At the LDA level, magnesium cyanamide (R-3m) (compare: mixture) shows a volume in the local-density approximation of 10.44 Å^3/atom and a formation energy in the local density approximation of -0.814 eV/atom. Experimentally, MgCN2 (R-3m) has a formation enthalpy of -60.3 kcal/mol (298 K).